DFT results

With PBEsol ΔSCF on r2SCAN geometries, we obtain for the (F_O + V_O) complex in monoclinic ZrO₂ (charge -1, on the O site with 4 Zr at 2.15 to 2.27 Å and the O site with 3 Zr at 2.05 to 2.16 Å, atom: Zr with 5 O at 2.10 to 2.25 Å and 1 F at 2.23 Å, 2.0 Å from the defect) (remark: such values missed their lab check, which had only other elements; less sure, as charge may have moved towards the hole) a binding-energy shift of the Zr 3d photoemission peak from its position in the defect-free material of -2.19 eV.